Computed values

the reaction CCHCHCHC* → CHCHCHC* + C* on Ru(0001) precovered with 3.9 N per nm², 1.02 nm² cell; harmonic transition-state theory on rev-vdW-DF2 (remark: this method missed its lab check on clean surfaces' barriers; the layer rearranges into a higher form than its reference, and a lower one may exist; the search may have missed a lower arrangement of the layer); log10 of the forward rate constant in s⁻¹ at 200 °C: -6.1; log10 of the forward rate constant in s⁻¹ at 300 °C: -2.8; log10 of the forward rate constant in s⁻¹ at 400 °C: -0.4; log10 of the reverse rate coefficient in s⁻¹ per surface site at 300 °C, for unit coverages of the reacting species: 6.2
reaction Ru(Cp)* + H* → Ru* + CpH* on Ru/Si-terminated CsCl-type RuSi(110); harmonic transition-state theory on optB88-vdW//rev-vdW-DF2 (remark: the same calculation in rev-vdW-DF2 missed its lab check on barriers; the saddle is only one stage's, and another may be higher; DFT didn't follow the whole path); log10 of the forward rate coefficient in s⁻¹ per surface site at 200 °C, for unit coverages of the reactants: -17.6; log10 of the forward rate coefficient in s⁻¹ per surface site at 300 °C, for unit coverages of the reactants: -12.3; log10 of the forward rate coefficient in s⁻¹ per surface site at 400 °C, for unit coverages of the reactants: -8.7; log10 of the reverse rate coefficient in s⁻¹ per surface site at 300 °C, for unit coverages of the reacting species: 1.7
reaction H2* → 2 H* on Al-terminated θ-CuAl2(001) precovered with 8.2 CH3 per nm², 1.46 nm² cell; harmonic transition-state theory on optB88-vdW//rev-vdW-DF2 (remark: the same calculation in rev-vdW-DF2 missed its lab check on clean surfaces' barriers; the surface itself rearranges); log10 of the forward rate constant in s⁻¹ at 200 °C: 0.3; log10 of the forward rate constant in s⁻¹ at 300 °C: 2.0; log10 of the forward rate constant in s⁻¹ at 400 °C: 3.1; log10 of the reverse rate coefficient in s⁻¹ per surface site at 300 °C, for unit coverages of the reacting species: 1.7; log10 of the probability of reaction per impinging gas molecule at 300 °C, provided the layer does not block it: -9.6
reaction Ni(Cp)* → Ni* + (Cp)* on Si-terminated NiSi2(111); harmonic transition-state theory on rev-vdW-DF2 (remark: this method missed its lab check on barriers); log10 of the forward rate constant in s⁻¹ at 200 °C: 7.8; log10 of the forward rate constant in s⁻¹ at 300 °C: 8.8; log10 of the forward rate constant in s⁻¹ at 400 °C: 9.4; log10 of the reverse rate coefficient in s⁻¹ per surface site at 300 °C, for unit coverages of the reacting species: 10.6
I transfer from adsorbed SiClI2 to the Mo/Si-terminated tetragonal MoSi2(110) surface to give SiClI* and I*; harmonic transition-state theory on optB88-vdW//rev-vdW-DF2 (remark: the same calculation in rev-vdW-DF2 missed its lab check on barriers; further bonds break past the saddle); log10 of the forward rate constant in s⁻¹ at 200 °C: 11.3; log10 of the forward rate constant in s⁻¹ at 300 °C: 11.5; log10 of the forward rate constant in s⁻¹ at 400 °C: 11.6; log10 of the reverse rate coefficient in s⁻¹ per surface site at 300 °C, for unit coverages of the reacting species: 12.7
reaction CH2C(O)O* + O* → CHC(O)O* + OH* on the Mo(321) surface; harmonic transition-state theory on optB88-vdW//rev-vdW-DF2 (remark: the same calculation in rev-vdW-DF2 missed its lab check on barriers); log10 of the forward rate coefficient in s⁻¹ per surface site at 200 °C, for unit coverages of the reactants: 0.2; log10 of the forward rate coefficient in s⁻¹ per surface site at 300 °C, for unit coverages of the reactants: 2.4; log10 of the forward rate coefficient in s⁻¹ per surface site at 400 °C, for unit coverages of the reactants: 4.0; log10 of the reverse rate coefficient in s⁻¹ per surface site at 300 °C, for unit coverages of the reacting species: 5.1
loss of hydrogen to the surface, cyclo[CH2CH2CH2CH2CH2CH2]* → cyclo[CH2CH2CH2CH2CH2CH]* + H*, on Si-terminated C54-TiSi2(111); harmonic transition-state theory on r2SCAN+rVV10//rev-vdW-DF2 (remark: the same calculation in rev-vdW-DF2 missed its lab check on barriers); log10 of the forward rate constant in s⁻¹ at 200 °C: -2.8; log10 of the forward rate constant in s⁻¹ at 300 °C: -0.2; log10 of the forward rate constant in s⁻¹ at 400 °C: 1.6; log10 of the reverse rate coefficient in s⁻¹ per surface site at 300 °C, for unit coverages of the reacting species: 0.5; log10 of the fraction of gas-phase collisions with the surface that lead to reaction at 300 °C: -11.9
reaction Zr(CH2)* → Zr* + CH2* on Si-terminated ZrSi2(021) (axes c < a < b); harmonic transition-state theory on RPBE//rev-vdW-DF2; log10 of the forward rate constant in s⁻¹ at 200 °C: 5.3; log10 of the forward rate constant in s⁻¹ at 300 °C: 6.6; log10 of the forward rate constant in s⁻¹ at 400 °C: 7.6; log10 of the reverse rate coefficient in s⁻¹ per surface site at 300 °C, for unit coverages of the reacting species: 5.1
reaction CH2C(O)O* + O* → CHC(O)O* + OH* on the Ir(211) surface; harmonic transition-state theory on rev-vdW-DF2 (remark: this method missed its lab check on barriers); log10 of the forward rate coefficient in s⁻¹ per surface site at 200 °C, for unit coverages of the reactants: -4.0; log10 of the forward rate coefficient in s⁻¹ per surface site at 300 °C, for unit coverages of the reactants: -1.0; log10 of the forward rate coefficient in s⁻¹ per surface site at 400 °C, for unit coverages of the reactants: 1.1; log10 of the reverse rate coefficient in s⁻¹ per surface site at 300 °C, for unit coverages of the reacting species: -0.1
H transfer from N2H4* to hfac* to form Hhfac* and NH2NH* on the Cu(111) surface, Hhfac: hexafluoroacetylacetone (enol), hfac: hexafluoroacetylacetonate; harmonic transition-state theory on RPBE//rev-vdW-DF2 (remark: a lower minimum lies just before the saddle); log10 of the forward rate coefficient in s⁻¹ per surface site at 200 °C, for unit coverages of the reactants: 8.0; log10 of the forward rate coefficient in s⁻¹ per surface site at 300 °C, for unit coverages of the reactants: 8.6; log10 of the forward rate coefficient in s⁻¹ per surface site at 400 °C, for unit coverages of the reactants: 9.0
*CH2CNHCH → *CH2CNHC + *H over Rh(111); harmonic transition-state theory on RPBE//rev-vdW-DF2; log10 of the forward rate constant in s⁻¹ at 200 °C: 4.3; log10 of the forward rate constant in s⁻¹ at 300 °C: 5.9; log10 of the forward rate constant in s⁻¹ at 400 °C: 7.0; log10 of the reverse rate coefficient in s⁻¹ per surface site at 300 °C, for unit coverages of the reacting species: 7.5
surface reaction CHCHCHCHCH_ads → CHCHCHCCH_ads + H_ads on NiSi(010) terminated by both Ni and Si atoms (axis convention b < a < c); harmonic transition-state theory on optB88-vdW//rev-vdW-DF2 (remark: the same calculation in rev-vdW-DF2 missed its lab check on barriers; the surface itself rearranges); log10 of the forward rate constant in s⁻¹ at 200 °C: 1.8; log10 of the forward rate constant in s⁻¹ at 300 °C: 3.9; log10 of the forward rate constant in s⁻¹ at 400 °C: 5.4